Measurements on TiO2 (TiO2(B)) find a band gap of 3.0 eV (n-type). Calculations on TiO<sub>2</sub> in #61 with HSE06 yield a calculated electronic band gap of 3.71 eV. Calculations on an ordered Ba<sub>0.5</sub>Sr<sub>1.5</sub>Ge(100) slab in #11 with r2SCAN yield an ionization energy of 1.86 eV. With r2SCAN, we obtain for GdTiNbO<sub>6</sub> in #33 a minimum site-exchange energy of two unlike atoms of 0.23 eV. Calculations on YBi2Cu2O4 in I4/mmm with r2SCAN+rVV10 yield a total magnetic moment per atom of 0.00 μB per atom. With r2SCAN, we obtain for K2Nb5O9 in P4/mmm a ΔE<sub>f</sub> of -2.56 eV/atom. With r2SCAN, we obtain for TiVMo in #156 a ΔE<sub>f</sub> of -0.07 eV/atom. In experiments on MnB4 (monoclinic), the density is 4.45 g/cm³ (theoretical density from lattice). Calculations on MnB<sub>4</sub> in #14 (spin-unpolarized) with r2SCAN yield a crystallographic density D<sub>x</sub> of 4.56 g/cc, a cohesive energy of 5.82 eV/atom and a density of states at the Fermi energy of 0.018 per eV per atom. Calculations on a CdAlBS<sub>4</sub>(103) slab in #82 with r2SCAN+rVV10 yield a surface formation energy of 0.75 J/m2. With r2SCAN, we obtain for the (0001) surface of Ti4Ta2Sn3C4 in P-6m2 an electron work function of 5.04 eV. Calculations on La<sub>16</sub>Ni<sub>7</sub>CoO<sub>32</sub> in #10 with r2SCAN+U yield a crystallographic density D<sub>x</sub> of 6.93 g/cc and a ΔE vs. competing phases of 10 meV per atom. With r2SCAN, we obtain for PaVO<sub>5</sub> in #32 a ΔE<sub>f</sub> of -3.19 eV/atom. With r2SCAN+rVV10, we obtain for KNaPbPt<sub>2</sub>Ir<sub>4</sub>B<sub>7</sub>N<sub>7</sub>Te<sub>12</sub> in #143 a crystallographic density D<sub>x</sub> of 6.90 g/cc, a ΔE vs. competing phases of 93 meV per atom and a cohesive energy of 5.22 eV/atom. Calculations on ZrNiGe in #189 with r2SCAN+rVV10 yield a total magnetic moment per atom of 0.00 μB per atom. Calculations on a Sc<sub>3</sub>Ni<sub>6</sub>Si<sub>2</sub>(100) slab in #229 (spin-unpolarized) with PBEsol yield a surface formation energy of 2.12 J/m2. Calculations on Na<sub>20</sub>CoMo<sub>9</sub>O<sub>40</sub> in #82 (element: O) with r2SCAN+U yield an O vacancy formation energy E<sub>vac</sub> at the surface of -0.17 eV. With r2SCAN, we obtain for CaY<sub>3</sub>CuAu<sub>3</sub>Si<sub>4</sub> in #187 a calculated electronic band gap of 0.00 eV. With r2SCAN, we obtain for MgBeAl<sub>2</sub>Si<sub>2</sub>N<sub>6</sub> in #7 a volume per atom of 9.8 A^3/atom. With r2SCAN+rVV10, we obtain for a CsHf<sub>2</sub>Zr<sub>2</sub>N<sub>5</sub>(0001) slab in #194 an electron work function of 2.34 eV. Calculations on MgIn2N2 in R-3m with r2SCAN yield a crystallographic density D<sub>x</sub> of 6.45 g/cc, a ΔE vs. competing phases of 14 meV per atom and a cohesive energy of 3.56 eV/atom. Calculations on CsLiAl<sub>2</sub>Te<sub>2</sub>S<sub>2</sub> in #12 with r2SCAN+rVV10 yield a volume per atom of 29.5 A^3/atom. Calculations on Cs3BiO3 in P213 with r2SCAN+rVV10 yield a volume per atom of 27.2 A^3/atom. Calculations on Ba<sub>3</sub>SnTe<sub>4</sub> in #35 with HSE06 yield a volume per atom of 41.3 A^3/atom. With HSE06, we obtain for CrVO4-type TlPO<sub>4</sub> a calculated E<sub>g</sub> (direct) of 2.97 eV and a calculated E<sub>g</sub>^SOC of 2.56 eV. With r2SCAN, from the Fermi surface, we obtain for HfFeCo in #74 a mean intraband plasma frequency of 3.68 eV.